First-principles data

| formula | space group | method | calculated widest DOS gap near the Fermi level EF [eV] | calculated E_LUMO − E_HOMO [eV] | experiment |
|---|---|---|---|---|---|
| ordered Ga0.6Al0.4As | No. 8 | evGW0@r²SCAN | 1.796 | 1.796 | Ga0.6Al0.4As (alloy, F-43m): band gap = 1.92 eV (film, 296 K, band-edge photoluminescence peak energy, composition by AES) |